Computed values

Calculations on the dissociation of adsorbed SiF3N(CH3)2 into adsorbed N(CH3)2 and SiF3 on the Si-terminated (112) surface of tetragonal MoSi2 with rev-vdW-DF2 (remark: this method missed its lab check) yield a barrier height from the adsorbed reactant to the transition state of 0.62 eV and an E_TS − E(gas-phase reactant) of -0.21 eV.
Calculations on the reaction TiHCl3* → TiCl3* + H* on Al-terminated Al3Ti(110) with RPBE//rev-vdW-DF2 (remark: this method puts whole depositions too far uphill) yield an energy of reaction with all species adsorbed separately of 0.39 eV.
With HSE06 on r2SCAN+rVV10 geometries, we obtain for strontium-doped HfO2, antipolar orthorhombic phase (Pbca), 3.12% of cation sites doped, 1.56% of oxygen sites vacant as compensation (ε_xx = ε_yy = +3% referred to the polar phase's (111) plane, this phase's own lowest-energy orientation, one SQS realization, Hf31SrO63) (remark: not checked against measurements) a calculated band gap (counting any defect levels) of 5.80 eV.
Calculations on a Cl atom (in ClGa; bonded to Ga) of reacted GaCl3 (split into ClGa (on Ru) and 2 × Cl (on Ru)) on bare Ru(0001) surface (surface concentration Γ = 0.99 nm⁻²) with PBEsol ΔSCF on r2SCAN+rVV10 geometries (remark: its lab check passed, but had no case like this; other products may be lower; a charge-transfer final state, so the main line may lie higher) yield a Cl 2p3/2 core-electron binding energy (CEBE) from E_F on a scale anchored to one measured line of 198.31 eV.
With r²SCAN, we obtain for an In atom (bonded to 6 O; 3.86 Å from the defect) at interstitial H (charge -1; as a hydroxyl; nearest metals In at 2.6 Å, In at 2.7 Å, In at 2.8 Å, In at 2.9 Å and In at 2.9 Å) in amorphous In2O3 (remark: not checked against measurements; a learned potential made the glass; it may ionize in a larger cell; metals trap two of the electrons, and in HSE06 such forms are almost never as stable as charge +1; includes a lasting rearrangement of the glass; without the cell's charged background, about 0.2 eV higher per unit of positive charge; with the core hole its sign may differ) an initial-state ΔBE(In 1s) vs. the In mean in the defect-free film of 0.03 eV and an In 1s binding energy shift without final-state effects, relative to the same atom in the absence of the defect of 0.01 eV.
With transition-state theory on r2SCAN+rVV10, we obtain for the reaction Hacac → C5H7O2* + H* (by C-H scission; Hacac = acetylacetone (enol)) on pristine W(110) (lateral cell area 1.13 nm², under 10 Pa of gas) (remark: this method missed its lab check on sticking probabilities) an Arrhenius activation energy at 250 °C, relative to the adsorbed state of 0.11 eV, a log₁₀ of the Arrhenius prefactor for the surface reaction starting from the adsorbed state, in s⁻¹, at 250 °C of 13.2, a base-10 logarithm of the unimolecular rate constant from the adsorbed state in s⁻¹ at 250 °C of 12.2, a log10 of the backward rate constant (s⁻¹) at 250 °C of 4.9 and a log10 of the reaction probability per impingement at T = 250 °C of 0.0.
With PBEsol on r2SCAN+rVV10 geometries, we obtain for rutile TiO2 codoped with 2 La_Ti and 2 Cl_O per 8 f.u. (most stable of the configurations tested, unstressed P1 structure, axes as in ideal rutile with a ≤ b) (remark: not checked against measurements; the rutile cell is probably only metastable; the rutile cell is partly reconstructed) an average oxygen Born charge along a of -2.61 e, a site-averaged b-axis Born effective charge of oxygen of -2.61 e, an avg. O Born effective charge (BEC, cc component) of -2.89 e, an average chlorine Born charge along a of -1.18 e, a site-averaged b-axis Born effective charge of chlorine of -1.18 e and an avg. Cl Born effective charge (BEC, cc component) of -1.57 e.
With ωB97M-V//ωB97X-D3(BJ), we obtain for the post-reaction complex for the gas-phase ligand metathesis VOCl3 + Al(CH3)3 → VO(CH3)Cl2 + Al(CH3)2Cl (calculated as a singlet) (remark: not checked against measurements) an enthalpy at 298 K with respect to the infinitely separated reactants of -119.9 kJ/mol.
With ωB97X-D3(BJ), we obtain for gaseous InMe3(py)⁻ (doublet, anion of: trimethyl(pyridine)indium) a zero-point vibrational energy (ZPVE) of 5.218 eV.
With optB88-vdW//rev-vdW-DF2, we obtain for dissociation of adsorbed BH2OC(CH3)(CHC(CH3)(O)) into adsorbed BHOC(CH3)(CHC(CH3)(O)) and an adsorbed H atom on the (111) surface of Ni (remark: the same calculation in rev-vdW-DF2 missed its lab check) a barrier height from the adsorbed reactant to the transition state of 0.07 eV and an E_TS − E(gas-phase reactant) of -1.24 eV.
Calculations on the etch step (*O)3Si(OH) + H2O(g) + H2O(g) → (*O)2Si(OH)2 + *OH + H2O(g) (H2O breaking the Si-O back bond, with a second H2O as the proton's relay) on OH-terminated a-SiO2, 4.1 OH/nm² (initial Si site coordination: 4 O at 1.59/1.61/1.64/1.65 Å, A_cell = 1.45 nm²) with r2SCAN+rVV10 (remark: one patch of a glass that a learned potential made; one site of one small amorphous model; the surface is metastable, as it has a lower form) yield a TS Bader partial charge on the reacting Si atom of 3.34 e.
Calculations on Zn_Ti in TiSi2(111) (C54 phase, Si-terminated, site depth 4.7 Å) (indexed with a < b < c) with rev-vdW-DF2 (remark: this method missed its lab check on pure metals; the clean surface is partly reconstructed) yield a reaction energy ΔE for host + Zn(s) → Zn-substituted host + Ti(s) of 3.42 eV.